Simulation summary

[LDA+U] F6NiSn2, nanosheet: IP = 7.28 eV
[HSE06 hybrid DFT] Rb2TlBr3 (Immm), (001) surface, 14.3 Å film: IP = 5.46 eV
[HISS] ordered Rb0.5Li0.5Br(100) surface (Immm, no. 71), 8.5 Å film: IP = 7.27 eV
[EV93] KO6ScTi2(001) surface (C2/c, no. 15), 11.7 Å film: IP = 5.49 eV
[WC] Be2MgP2(11-20) surface (P-3m1, no. 164), 9.1 Å film: IP = 4.99 eV
[BLYP] O4TiW(110) surface (Pmc2_1, no. 26), 7.2 Å film: IP = 4.43 eV
[HSE06 hybrid DFT] H6Mg2Sr(11-20) surface (P-31m, no. 162), 10.2 Å film (remark: doubtful: the cells may differ in a second way, such as a distortion that only some of them made, so their differences needn't come from the stated change): IP = 6.01 eV
[BEEF-vdW] BeS2Zn(010) surface (Cm, no. 8), 5.4 Å film: IP = 6.58 eV